Relaxed structures from a DFT study of interstitial Ga near the interface of amorphous Al2O3 on amorphous InGaZn4O7

They can include metastable forms and reference structures, such as a clean host or a free molecule. Learned potentials proposed many of the starting structures, and made any amorphous part.

A periodic cell (Al52Ga12In11O155Zn44, charge +2, net moment 1 μB), relaxed in r2SCAN:
274
Lattice="11 0 0 0 11 0 0 0 25.5228" pbc="T T T"
O 5.602 3.976 0.132
Zn 3.624 4.378 0.081
O 8.566 7.681 0.104
Zn 0.562 1.311 0.202
Al 10.677 4.572 0.422
Zn 5.104 8.58 0.357
Ga 6.69 0.461 0.495
Zn 2.193 6.932 0.505
Zn 10.491 7.863 0.551
O 7.029 9.689 0.551
In 7.524 5.731 0.665
O 3.242 8.81 0.836
Zn 8.643 2.254 1.441
O 5.998 7.144 1.375
O 2.994 5.529 1.475
O 3.97 1.834 1.647
O 10.442 1.504 1.807
O 6.873 1.327 2.094
O 7.772 3.914 2.073
O 0.907 7.552 2.114
In 7.749 8.394 2.105
O 10.833 4.463 2.201
In 5.727 3.165 2.295
Zn 4.469 6.489 2.395
O 8.649 6.528 2.489
Zn 1.37 5.629 2.656
Zn 2.393 8.893 2.705
O 1.718 10.706 2.697
Zn 10.781 10.834 2.802
O 9.563 9.306 2.927
Ga 3.062 0.937 3.027
Zn 0.333 2.719 3.177
O 4.904 4.847 3.321
In 8.961 4.792 3.632
Zn 10.543 7.685 3.574
O 3.822 7.877 3.636
O 6.966 9.549 3.629
Zn 6.33 0.573 3.825
O 2.179 2.411 3.782
O 4.405 10.952 3.795
O 5.473 2.464 4.395
O 1.978 5.445 4.495
Zn 5.27 8.958 4.451
Ga 8.665 9.988 4.577
O 10.2 3.313 4.716
In 3.449 3.817 4.68
O 10.311 0.138 4.763
Zn 5.757 5.767 4.82
O 0.982 8.403 4.845
O 9.989 6.301 5.011
Zn 2.638 7.274 5.099
O 7.694 0.42 5.322
O 7.585 5.026 5.265
Zn 0.943 10.307 5.438
O 6.371 7.398 5.572
Zn 4.349 0.601 5.652
In 0.381 4.782 5.762
O 8.954 8.629 5.793
Zn 9.447 1.593 5.854
Ga 8.147 6.858 5.902
O 4.685 4.669 6.085
O 2.493 0.273 6.16
In 6.479 3.261 6.163
O 5.055 9.79 6.212
In 10.781 7.913 6.6
O 1.896 3.572 6.663
O 3.322 7.735 6.836
Zn 6.672 10.813 6.89
Zn 1.545 1.669 6.985
O 5.448 1.479 7.055
O 8.22 2.465 7.114
Zn 5.416 8.161 7.233
Zn 2.979 9.637 7.329
O 0.62 6.146 7.449
O 0.805 9.523 7.409
O 10.742 1.482 7.566
O 8.762 6.877 7.729
Zn 4.721 5.149 7.949
O 6.275 4.049 8.215
Zn 2.381 6.83 8.211
O 6.789 9.628 8.418
Zn 4.249 1.225 8.548
Zn 9.705 2.877 8.478
Ga 2.002 3.862 8.508
O 5.623 6.78 8.557
Zn 0.042 10.835 8.608
Zn 6.991 2.325 8.741
Zn 7.319 5.635 8.844
Zn 10.27 5.721 8.909
O 3.899 10.345 8.917
O 2.623 2.179 8.972
O 3.152 5.151 9.119
In 8.389 8.511 9.12
O 8.827 4.493 9.333
O 0.44 3.975 9.445
O 9.55 10.138 9.723
O 2.387 7.787 9.835
O 5.674 1.434 9.951
O 8.581 2.053 10.01
Zn 5.756 10.282 10.039
O 10.431 7.162 10.222
O 1.155 10.963 10.237
O 7.542 7.122 10.45
Zn 5.546 7.379 10.381
In 2.866 9.677 10.642
Ga 8.62 0.421 10.825
In 2.022 1.739 10.945
Ga 1.069 7.348 10.986
Ga 8.437 3.682 11.053
Zn 3.529 5.191 11.078
O 6.612 3.966 11.307
Zn 0.414 4.415 11.35
O 4.776 8.939 11.25
Ga 5.422 2.535 11.365
Zn 10.809 9.971 11.428
O 7.208 10.44 11.356
O 3.765 3.317 11.749
Zn 9.023 6.971 11.712
O 3.359 0.413 11.844
O 9.628 4.925 11.853
O 4.917 6.223 11.945
O 1.715 5.831 11.957
O 1.236 8.807 12.107
O 9.873 0.481 12.175
O 0.779 2.735 12.306
Zn 6.541 5.44 12.638
O 8.367 2.542 12.739
O 9.501 8.66 12.664
Zn 7.828 9.586 12.948
Zn 4.724 7.938 12.954
O 5.539 1.697 13.159
Ga 10.137 2.028 13.183
Al 4.125 0.515 13.364
O 8.052 6.304 13.548
Zn 4.305 3.625 13.741
Al 2.002 6.129 13.739
Zn 9.667 5.3 13.792
Zn 0.062 8.59 13.774
Ga 7.068 2.55 14.015
O 3.027 7.54 13.964
O 6.387 8.36 14.028
Zn 1.634 2.636 14.159
O 6.211 4.233 14.233
O 2.618 4.532 14.237
O 0.338 6.602 14.344
O 4.269 9.934 14.252
O 10.108 3.604 14.434
O 0.191 1.286 14.502
O 7.337 10.643 14.54
O 3.195 1.39 14.574
Al 7.588 7.342 14.91
Al 2.873 8.967 14.973
O 1.25 9.682 14.994
Al 5.899 9.765 15.136
Al 0.403 0.097 15.697
O 7.673 1.969 15.668
O 4.517 3.266 15.815
O 9.045 7.856 15.778
Al 8.18 0.294 15.892
Al 4.228 1.541 16.02
Al 5.881 4.839 15.98
O 1.282 3.379 16.083
Al 10.492 3.607 16.112
Al 2.903 4.531 16.117
O 4.3 5.675 16.103
O 6.691 6.481 16.128
O 9.754 10.501 16.107
Al 0.283 6.603 16.169
O 5.296 0.163 16.325
O 1.927 6.069 16.41
O 10.105 5.338 16.589
O 3.163 8.515 16.674
O 6.475 9.004 16.662
O 7.37 4.245 16.912
Al 9.688 8.931 16.967
O 0.927 0.863 17.176
O 0.279 8.131 17.153
Al 3.498 6.741 17.29
Al 7.658 2.553 17.436
O 9.598 2.753 17.355
O 3.314 1.462 17.507
Al 1.847 2.468 17.469
O 7.62 0.316 17.639
Al 8.598 5.327 17.579
Al 6.408 7.485 17.713
O 2.88 4.036 17.905
Al 1.833 8.657 17.92
Al 5.955 10.335 17.86
O 5.94 2.773 18.315
O 5.01 6.516 18.367
O 7.809 6.64 18.476
O 2.502 7.237 18.722
O 9.365 9.455 18.652
Ga 4.464 1.851 18.849
O 5.763 8.877 18.933
O 1.755 10.079 18.933
Al 0.875 0.684 19.005
O 1.074 2.601 19.037
Al 8.659 0.149 19.096
Al 9.92 2.857 19.222
O 9.24 4.64 19.15
O 5.317 0.292 19.283
O 8.134 2.297 19.316
O 10.165 0.943 19.367
Al 2.484 4.045 19.623
Al 6.698 3.107 19.902
O 1.08 5.165 20.044
Al 5.202 5.903 20.01
Al 8.245 5.756 20.131
Al 9.992 8.647 20.101
O 3.577 2.711 20.191
O 6.617 4.831 20.192
Al 1.858 6.79 20.307
O 0.676 8.204 20.259
O 3.59 5.389 20.543
O 9.12 7.256 20.528
Al 4.94 8.72 20.489
O 7.758 10.759 20.549
O 1.165 0.473 20.82
Al 1.617 9.688 20.768
Al 6.145 0.35 20.935
O 10.48 2.991 21.006
O 3.151 8.633 21.025
O 5.896 2.12 21.137
O 5.729 7.226 21.083
Al 0.511 4.312 21.471
O 9.88 9.586 21.584
O 5.309 9.972 21.634
Al 10.914 1.424 21.748
Al 4.225 2.55 21.848
O 8.57 5.466 21.99
O 2.134 3.745 22.058
O 1.891 6.591 22.111
Al 8.495 10.498 22.208
Al 9.061 7.154 22.272
O 9.311 1.124 22.491
Al 3.303 5.292 22.507
O 3.827 1.009 22.62
O 1.246 9.829 22.644
O 4.711 4.03 22.759
Al 2.98 8.064 22.821
O 6.878 0.328 22.906
O 7.684 7.992 22.864
O 10.837 4.768 23.044
Al 6.003 7.234 22.986
O 4.238 6.812 23.063
Al 2.27 0.308 23.153
O 1.012 1.633 23.171
O 10.499 7.489 23.211
O 7.573 3.34 23.335
Al 8.993 4.506 23.382
Al 10.666 9.284 23.44
Al 5.119 10.447 23.39
Al 7.96 1.632 23.541
O 3.441 9.691 23.644
Al 0.867 6.321 23.71
Al 1.666 3.314 23.855
Al 6.061 4.217 23.931
O 8.998 9.909 23.875
O 6.618 5.869 24.03
O 2.327 5.082 24.099
O 5.846 8.805 24.073
O 1.979 7.752 24.288
Al 7.732 8.84 24.532
O 3.138 2.735 24.685
O 5.121 0.434 24.994
O 2.228 0.312 25.116
Al 2.161 9.437 25.069
O 0.518 3.199 25.248
O 9.077 4.647 25.151
O 0.331 9.467 25.168
O 8.064 1.436 25.255
O 0.316 6.128 25.443
Al 3.694 1.343 25.519

A periodic cell (Al52Ga12In11O155Zn44, charge +2, net moment 1 μB), relaxed in r2SCAN:
274
Lattice="11 0 0 0 11 0 0 0 25.5228" pbc="T T T"
Al 3.612 1.387 0.049
Zn 3.561 4.412 0.075
O 8.56 7.788 0.141
O 5.519 3.939 0.175
Zn 0.563 1.345 0.329
Al 10.665 4.611 0.398
Zn 2.197 7.035 0.424
Zn 5.066 8.617 0.374
Zn 10.497 7.925 0.497
Ga 6.588 0.496 0.566
O 6.968 9.733 0.576
In 7.539 5.81 0.684
O 3.189 8.877 0.769
O 2.97 5.63 1.427
O 5.983 7.198 1.4
Zn 8.602 2.273 1.508
O 3.942 1.906 1.694
O 10.406 1.561 1.893
O 6.831 1.371 2.146
O 7.755 3.96 2.085
O 0.869 7.625 2.09
In 7.734 8.448 2.123
O 10.841 4.505 2.178
In 5.69 3.22 2.312
Zn 4.446 6.531 2.396
O 8.627 6.569 2.503
Zn 1.359 5.713 2.62
Zn 2.374 8.94 2.66
O 9.538 9.354 2.945
O 1.682 10.722 2.92
Zn 10.745 10.883 2.858
Ga 3.043 0.98 3.061
Zn 0.329 2.792 3.208
O 4.853 4.898 3.336
In 8.943 4.834 3.65
Zn 10.52 7.728 3.583
O 3.786 7.928 3.619
O 6.94 9.591 3.639
O 4.39 0.001 3.821
O 2.163 2.459 3.81
Zn 6.292 0.635 3.888
O 5.475 2.532 4.401
O 1.961 5.48 4.467
Zn 5.263 8.961 4.457
Ga 8.629 10.016 4.598
O 10.194 3.37 4.732
In 3.425 3.852 4.712
O 10.274 0.156 4.812
Zn 5.733 5.769 4.848
O 0.934 8.393 4.877
O 9.973 6.308 5.003
Zn 2.614 7.318 5.097
O 7.567 5.042 5.284
O 7.662 0.441 5.352
Zn 0.943 10.308 5.4
O 6.347 7.408 5.569
Zn 4.297 0.543 5.704
In 0.385 4.826 5.76
O 8.932 8.629 5.765
Zn 9.438 1.587 5.913
Ga 8.118 6.876 5.918
O 4.662 4.68 6.117
O 2.453 0.254 6.195
In 6.459 3.256 6.193
O 5.058 9.775 6.213
In 10.735 7.923 6.639
O 1.868 3.591 6.661
O 3.285 7.735 6.846
Zn 6.649 10.811 6.919
O 5.411 1.471 7.039
Zn 1.553 1.671 7.038
O 8.213 2.476 7.135
Zn 5.383 8.17 7.261
O 0.602 6.152 7.439
O 0.772 9.522 7.425
Zn 2.877 9.608 7.407
O 10.735 1.488 7.584
O 8.79 6.916 7.723
Zn 4.708 5.128 7.999
O 6.267 4.036 8.227
Zn 2.377 6.795 8.231
O 6.777 9.607 8.42
Zn 9.73 2.87 8.526
Ga 2.006 3.845 8.527
O 5.631 6.765 8.54
Zn 4.259 1.186 8.573
Zn 0.074 10.854 8.642
Zn 7.017 2.336 8.779
O 2.6 2.133 8.911
Zn 7.321 5.62 8.864
O 3.88 10.303 8.934
Zn 10.275 5.715 8.955
O 3.143 5.13 9.146
In 8.367 8.511 9.173
O 8.82 4.471 9.326
O 0.427 3.999 9.422
O 9.558 10.133 9.698
O 5.714 1.382 9.929
O 2.38 7.74 9.851
O 8.595 2.031 10.048
Zn 5.722 10.227 10.069
O 10.454 7.149 10.244
O 1.192 10.967 10.255
O 7.552 7.064 10.428
Zn 5.544 7.289 10.395
In 2.873 9.61 10.696
Ga 8.596 0.372 10.816
In 2.163 1.696 10.983
Ga 1.098 7.262 11.045
Ga 8.451 3.669 11.08
Zn 3.491 5.113 11.205
O 6.627 3.901 11.32
O 4.793 8.847 11.261
O 7.223 10.326 11.322
Ga 5.436 2.472 11.367
Zn 0.444 4.386 11.374
Zn 10.822 9.981 11.411
O 3.74 3.193 11.587
Zn 9.012 6.929 11.725
O 3.483 0.312 11.839
O 9.638 4.924 11.823
O 4.956 6.14 11.934
O 1.724 5.769 12.04
O 1.213 8.799 12.055
O 9.797 0.402 12.201
O 0.756 2.657 12.193
Zn 6.494 5.305 12.729
O 9.425 8.604 12.678
O 8.46 2.611 12.818
Zn 4.761 7.832 12.978
Zn 7.784 9.566 12.995
O 5.647 1.614 13.107
Ga 10.192 1.974 13.134
Al 4.146 0.517 13.427
O 8.021 6.196 13.597
Zn 0.05 8.535 13.691
Zn 9.689 5.25 13.767
Zn 4.295 3.272 13.944
O 3.034 7.511 13.875
Ga 7.116 2.437 14.043
Al 2.02 6.059 13.989
Zn 1.601 2.636 14.141
O 6.358 8.273 14.144
O 2.71 4.415 14.225
O 0.243 6.606 14.241
O 3.233 1.634 14.346
O 6.188 4.075 14.295
O 4.266 9.961 14.342
O 0.207 1.223 14.436
O 10.433 3.652 14.399
O 7.237 10.61 14.572
Al 2.896 8.896 14.935
O 1.266 9.581 14.858
Al 7.621 7.268 14.953
Al 5.839 9.721 15.241
Al 0.388 10.956 15.55
O 7.809 1.886 15.683
O 9.119 7.721 15.832
Al 8.175 0.185 15.906
O 9.726 10.366 15.943
Al 5.902 4.753 16.013
O 4.384 5.702 15.988
O 1.867 6.013 16.023
O 4.578 3.253 16.095
Al 10.691 3.669 16.104
Al 2.979 4.431 16.109
Al 0.193 6.645 16.068
O 1.459 3.246 16.238
O 6.903 6.342 16.269
O 5.354 0.142 16.545
O 10.112 5.327 16.616
O 3.235 8.396 16.593
O 6.524 8.948 16.722
Al 9.753 8.903 16.937
Al 4.803 1.772 17.002
O 7.394 4.106 16.964
O 0.896 0.502 17.073
O 0.351 8.146 17.087
O 9.81 2.719 17.284
Al 3.513 6.501 17.36
Al 1.628 1.974 17.475
Al 7.885 2.451 17.458
Al 8.485 5.391 17.476
O 7.801 0.209 17.709
Al 6.447 7.487 17.805
Al 1.95 8.63 17.807
O 3.288 1.529 17.903
O 3.131 4.699 17.915
Al 6.121 10.298 17.97
O 6.109 2.327 18.134
O 5.022 6.61 18.426
O 7.787 6.6 18.597
O 2.419 7.17 18.624
O 9.42 9.373 18.63
O 2.247 10.016 18.827
O 1.122 2.943 18.875
Al 10.275 3.093 19.041
O 9.179 4.548 19.091
O 5.991 8.87 19.069
Al 8.97 0.085 19.21
Al 3.318 0.364 19.236
O 5.075 0.171 19.338
O 8.758 1.943 19.283
Al 2.506 4.187 19.435
Al 5.656 3.099 19.639
O 6.422 4.675 20.002
Al 9.997 8.468 20.031
O 3.935 3.023 20.143
O 1.138 5.247 20.09
Al 8.202 5.629 20.137
Al 5.186 5.941 20.051
O 10.642 0.217 20.156
O 0.726 8.409 20.159
Al 2.021 6.955 20.329
Al 1.167 10.141 20.345
O 9.391 6.945 20.478
Al 5.03 8.641 20.545
O 7.736 10.764 20.505
O 3.574 5.551 20.631
Al 6.08 0.329 20.84
O 2.366 0.46 20.758
O 6.335 2.087 20.932
O 10.609 2.908 20.911
Ga 8.208 2.604 20.992
O 3.3 8.341 20.976
O 5.852 7.159 21.171
Al 0.578 4.301 21.434
O 9.497 9.171 21.602
Al 10.852 1.26 21.682
O 5.293 9.973 21.654
Al 3.864 2.801 21.934
O 2.232 3.713 22.062
O 8.345 5.567 22.052
O 1.842 6.641 22.138
Al 9.028 7.307 22.186
Al 8.312 10.381 22.18
O 9.13 1.201 22.348
O 0.79 10.27 22.319
Al 3.301 5.408 22.532
Al 2.349 0.353 22.57
O 3.993 1.188 22.625
O 4.71 4.124 22.795
Al 2.984 8.089 22.753
O 6.818 0.325 22.959
O 1.078 1.669 22.972
O 10.791 4.752 22.961
O 7.628 8.028 22.965
Al 5.989 7.24 23.069
O 4.222 6.864 23.167
O 10.44 7.515 23.258
O 7.544 3.316 23.444
Al 8.937 4.589 23.372
Al 10.59 9.338 23.389
O 3.203 9.898 23.439
Al 5.064 10.57 23.377
Al 7.903 1.576 23.657
Al 0.823 6.384 23.674
Al 1.6 3.303 23.853
O 8.943 10.03 23.856
Al 6.02 4.227 24.006
O 2.258 5.104 24.073
O 5.731 8.89 24.082
O 6.568 5.885 24.162
O 1.935 7.897 24.214
Al 7.691 8.929 24.568
O 3.069 2.766 24.693
O 5.037 0.463 25.041
Al 2.097 9.606 25.024
O 9.067 4.741 25.139
O 0.278 9.556 25.077
O 0.413 3.18 25.2
O 8.039 1.405 25.35
O 0.324 6.168 25.425
O 2.166 0.367 25.46

A periodic cell (Al52Ga12In11O155Zn44, charge +3), relaxed in r2SCAN:
274
Lattice="11 0 0 0 11 0 0 0 25.5228" pbc="T T T"
Al 3.61 1.397 0.013
Zn 3.63 4.439 0.039
O 5.624 4.029 0.115
O 8.535 7.751 0.106
Zn 0.576 1.352 0.367
Al 10.665 4.605 0.418
Zn 2.183 7.05 0.444
Zn 5.042 8.603 0.382
Zn 10.475 7.91 0.504
Ga 6.554 0.485 0.589
O 6.953 9.725 0.607
In 7.483 5.742 0.688
O 3.175 8.896 0.751
O 2.979 5.622 1.399
O 5.959 7.173 1.368
Zn 8.59 2.243 1.523
O 3.951 1.925 1.653
O 10.392 1.551 1.894
O 7.75 3.92 2.108
O 0.876 7.62 2.088
In 7.721 8.403 2.134
O 6.812 1.354 2.16
O 10.841 4.503 2.192
In 5.694 3.21 2.338
Zn 4.433 6.523 2.404
O 8.574 6.519 2.462
Zn 1.374 5.697 2.62
Zn 2.378 8.96 2.666
O 1.685 10.755 2.77
O 9.536 9.327 2.927
Zn 10.752 10.86 2.86
Ga 3.042 0.994 3.032
Zn 0.319 2.78 3.219
O 4.854 4.891 3.333
Zn 10.553 7.742 3.607
O 3.779 7.931 3.61
O 6.933 9.573 3.631
In 8.944 4.827 3.656
O 4.368 0.003 3.805
O 2.166 2.463 3.788
Zn 6.274 0.619 3.904
O 5.459 2.524 4.409
O 1.971 5.479 4.466
Zn 5.265 8.941 4.466
Ga 8.618 10.004 4.585
O 10.191 3.357 4.741
In 3.42 3.841 4.729
O 10.266 0.145 4.798
Zn 5.734 5.758 4.852
O 0.945 8.409 4.89
O 9.989 6.3 4.975
Zn 2.616 7.321 5.103
O 7.658 0.429 5.345
O 7.571 5.044 5.292
Zn 0.892 10.307 5.479
O 6.337 7.405 5.567
Zn 4.277 0.536 5.695
O 8.939 8.612 5.737
In 0.39 4.819 5.756
Zn 9.431 1.582 5.91
Ga 8.109 6.875 5.92
O 4.666 4.676 6.119
O 2.437 0.245 6.2
In 6.452 3.248 6.205
O 5.052 9.776 6.205
O 1.877 3.586 6.657
In 10.724 7.904 6.654
O 3.285 7.734 6.852
Zn 6.64 10.817 6.921
O 5.395 1.465 7.029
Zn 1.558 1.669 7.058
O 8.203 2.458 7.14
Zn 5.385 8.178 7.27
O 0.605 6.138 7.438
O 0.754 9.511 7.44
Zn 2.878 9.605 7.412
O 10.731 1.479 7.577
O 8.803 6.927 7.716
Zn 4.71 5.131 8.002
O 6.264 4.03 8.234
Zn 2.376 6.796 8.236
O 6.771 9.601 8.414
Zn 9.73 2.862 8.526
Ga 2.008 3.847 8.527
O 5.637 6.764 8.54
Zn 4.259 1.185 8.574
Zn 0.066 10.855 8.655
Zn 7.023 2.337 8.793
O 2.6 2.135 8.917
Zn 7.318 5.612 8.877
O 3.877 10.302 8.935
Zn 10.279 5.707 8.965
O 3.144 5.13 9.148
In 8.361 8.512 9.18
O 8.821 4.465 9.323
O 0.429 3.993 9.424
O 9.556 10.129 9.709
O 5.713 1.38 9.929
O 2.377 7.738 9.858
O 8.603 2.028 10.057
Zn 5.718 10.226 10.07
O 10.454 7.148 10.247
O 1.188 10.967 10.262
O 7.552 7.058 10.429
Zn 5.542 7.29 10.394
In 2.871 9.609 10.699
Ga 8.595 0.369 10.823
In 2.161 1.696 10.988
Ga 8.457 3.667 11.084
Ga 1.095 7.261 11.052
Zn 3.49 5.117 11.198
O 6.63 3.895 11.317
O 4.79 8.846 11.262
O 7.223 10.317 11.318
Ga 5.436 2.469 11.367
Zn 0.447 4.378 11.378
Zn 10.822 9.981 11.42
O 3.743 3.198 11.607
Zn 9.013 6.93 11.726
O 3.481 0.312 11.839
O 9.642 4.925 11.822
O 4.955 6.138 11.934
O 1.724 5.767 12.049
O 1.209 8.797 12.066
O 9.785 0.388 12.222
O 0.749 2.647 12.198
Zn 6.494 5.301 12.72
O 9.418 8.592 12.703
O 8.463 2.619 12.831
Zn 4.759 7.83 12.975
Zn 7.786 9.574 12.996
O 5.647 1.604 13.103
Ga 10.188 1.965 13.14
Al 4.14 0.524 13.429
O 8.019 6.185 13.599
Zn 0.052 8.538 13.704
Zn 9.697 5.255 13.763
Zn 4.273 3.283 13.917
O 3.034 7.511 13.881
Ga 7.105 2.432 14.037
Al 2.02 6.059 13.988
O 6.351 8.275 14.147
Zn 1.586 2.64 14.151
O 3.223 1.645 14.341
O 6.165 4.068 14.283
O 2.685 4.411 14.251
O 0.254 6.608 14.264
O 10.452 3.667 14.403
O 4.263 9.973 14.351
O 0.191 1.238 14.468
O 7.231 10.613 14.577
Al 7.621 7.273 14.938
Al 2.896 8.903 14.932
O 1.267 9.593 14.875
Al 5.834 9.723 15.24
Al 0.39 10.967 15.574
O 7.801 1.88 15.682
O 9.111 7.71 15.845
Al 8.174 0.18 15.909
Al 5.883 4.749 15.993
O 4.373 5.697 15.993
O 9.726 10.365 15.952
O 4.569 3.255 16.106
Al 10.688 3.674 16.108
Al 2.973 4.416 16.129
O 1.877 6.015 16.063
Al 0.204 6.641 16.087
O 1.446 3.249 16.294
O 6.902 6.347 16.261
O 5.339 0.158 16.578
O 10.106 5.331 16.634
O 3.244 8.398 16.588
O 6.525 8.965 16.721
O 7.381 4.116 16.931
Al 9.755 8.897 16.931
Al 4.8 1.793 17.028
O 0.884 0.508 17.109
O 0.355 8.153 17.097
O 9.793 2.725 17.283
Al 3.487 6.501 17.346
Al 7.876 2.474 17.425
Al 8.44 5.434 17.416
Al 1.615 1.98 17.53
O 7.808 0.198 17.721
Al 6.425 7.505 17.784
Al 1.966 8.646 17.795
O 3.287 1.557 17.946
O 3.126 4.688 17.942
Al 6.128 10.321 17.979
O 6.132 2.342 18.147
O 5.009 6.618 18.413
O 7.774 6.627 18.577
O 2.413 7.182 18.624
O 9.432 9.36 18.632
O 2.292 10.031 18.822
O 1.091 2.923 18.966
Al 10.244 3.112 19.023
O 9.114 4.522 19.09
O 5.964 8.888 19.055
Al 8.979 0.049 19.208
Al 3.355 0.386 19.266
O 8.78 1.911 19.285
O 5.112 0.223 19.408
Al 2.519 4.207 19.478
Al 5.733 3.105 19.669
O 6.446 4.701 20.017
Al 5.177 5.937 20.023
Al 10.03 8.457 20.017
O 10.656 0.227 20.148
O 1.112 5.255 20.1
Al 8.182 5.653 20.092
O 4.013 3.01 20.179
O 0.751 8.435 20.171
Al 2.015 6.967 20.324
Al 1.183 10.166 20.294
O 9.404 6.937 20.441
Al 5.008 8.641 20.517
O 7.76 10.726 20.546
O 3.563 5.548 20.615
O 2.374 0.451 20.777
Al 6.114 0.356 20.916
O 6.534 2.128 20.937
Ga 8.39 2.338 21.037
O 10.393 2.958 20.96
O 3.296 8.345 20.972
O 5.839 7.158 21.14
Al 0.536 4.293 21.428
O 9.55 9.141 21.597
O 5.337 9.927 21.663
Al 10.882 1.142 21.752
Al 3.848 2.813 21.956
O 2.227 3.735 22.024
O 8.407 5.527 22.016
O 1.841 6.656 22.134
Al 9.065 7.268 22.153
Al 8.089 9.981 22.182
O 9.18 1.278 22.391
O 0.721 10.377 22.351
Al 3.298 5.421 22.516
Al 2.361 0.374 22.59
O 4.037 1.179 22.594
Al 2.977 8.088 22.747
O 4.728 4.139 22.768
O 7.618 8.156 22.796
O 6.795 0.301 22.915
O 1.114 1.73 22.946
O 10.814 4.75 22.984
Al 5.983 7.258 23.013
O 4.227 6.873 23.157
O 7.632 3.278 23.298
O 10.422 7.508 23.271
Al 8.973 4.597 23.394
Al 10.544 9.354 23.386
O 3.199 9.892 23.411
Al 5.049 10.553 23.376
Al 7.927 1.492 23.651
Al 0.831 6.389 23.683
O 8.877 10.031 23.844
Al 1.611 3.335 23.859
Al 6.089 4.248 23.913
O 6.662 5.909 24.032
O 2.275 5.115 24.058
O 5.768 8.863 24.091
O 1.927 7.904 24.21
O 3.125 2.791 24.638
Al 7.662 8.926 24.624
O 5.023 0.436 25.03
Al 2.069 9.61 25.015
O 0.246 9.553 25.067
O 0.452 3.189 25.223
O 9.057 4.703 25.156
O 7.975 1.417 25.348
O 2.155 0.395 25.357
O 0.318 6.162 25.425
